Computed values

[r2SCAN] ScCo3B2 (P6/mmm), Hf substituting for Sc, 1 in 6: N(E) within ~0.4 eV of EF = 0.519 states/eV per atom
[HSE06] monoclinic GeSSc₆Te₄ (C2/m): N(E) within ~0.4 eV of EF = 0.416 states/eV per atom, energy relative to the composition-weighted average of Sc₆GeS₅ and Sc₆GeTe₅ in their C2/m forms = 30.08 meV/atom
[r2SCAN] triclinic Ga₅GeIn₂P₂Sb₆ (P1), close pair: N(E) within ~0.4 eV of EF = 0.092 states/eV per atom, energy change ΔE on forming the pair from isolated defects = -0.200 eV
[HSE06] tetragonal Al₅Ru (I4/mcm), palladium on the ruthenium site, 1 in 8: N(E) within ~0.4 eV of EF = 0.333 states/eV per atom
[PBEsol] V6GeSb (Pm-3), Si substituting for Sb, 1 in 4: N(E) within ~0.4 eV of EF = 1.173 states/eV per atom
[PBEsol] rhombohedral AgInSe₂ (R3̄m), scandium on the silver site, 25% Sc: N(E) within ~0.4 eV of EF = 0.267 states/eV per atom
[r²SCAN+rVV10] trigonal S₃Se₅Ta₂W₂ (P3m1), neutral selenium-on-sulfur antisite defect (site 2 of 3), 36-atom cell: N(E) within ~0.4 eV of EF = 0.328 states/eV per atom
[BEEF-vdW] Mg2CoZn3 (R-3m), neutral Mg vacancy, 24-atom cell: N(E) within ~0.4 eV of EF = 0.531 states/eV per atom